DFT results

[DFT-PBEsol] intermetallic LiZrCu3Au (R3m) (remark: doubtful: the cell and its end members may not have kept one structure): ΔH_mix relative to LiZrCu4 (F-43m) and LiZrAu4 (F-43m) = -52.45 meV/atom
[rSCAN] intermetallic LiZrCu2Au2 (Imm2) (remark: doubtful: it includes the strain energy of another functional's geometry): ΔH_mix relative to LiZrCu4 (F-43m) and LiZrAu4 (F-43m) = -79.51 meV/atom